crystal & symmetry & case & method & remark & result \\
\hline
α-quartz germania & P3$_1$21, No. 152 & Y–vacancy complex (YGe–VO), 0 charge state, S = 1/2, symmetry close to C1 & HSE06 hybrid DFT & this charge is never the stable one & total spin-up minus spin-down population of the Ge atoms 0.54 electrons; total spin-up minus spin-down population of the O atoms 0.46 electrons; total spin-up minus spin-down population of the Y atoms 0.00 electrons \\
germanium & - & N–O complex (N$_\text{Ge}$–O$_\text{i}$), q = 0, S = 1/2, approximately C1 symmetry, experimental lattice & PBEsol on HSE06 geometries & - & total spin-up minus spin-down population of the Ge atoms 0.91 electrons; total spin-up minus spin-down population of the N atoms 0.09 electrons; total spin-up minus spin-down population of the O atoms 0.01 electrons \\
m-zirconium dioxide & - & Ge–Nb complex (GeZr–NbZr), 0 charge state, S = 1/2, symmetry close to C1 & HSE06 hybrid DFT & this charge is never the stable one & total spin-up minus spin-down population of the Ge atoms 0.48 electrons; total spin-up minus spin-down population of the Nb atoms 0.01 electrons; total spin-up minus spin-down population of the O atoms 0.45 electrons; total spin-up minus spin-down population of the Zr atoms 0.04 electrons \\